Calculated properties

Formula; Symmetry; Case; Functional; 600 K Seebeck coefficient when doped to 1e+18 carriers per cubic centimeter [μV K⁻¹]; 600 K Seebeck coefficient when doped to 1e+19 carriers per cubic centimeter [μV K⁻¹]; 600 K Seebeck coefficient when doped to 1e+20 carriers per cubic centimeter [μV K⁻¹]
LaSeF; P63/mmc; electrons; HSE06+SOC; -455; -261; -101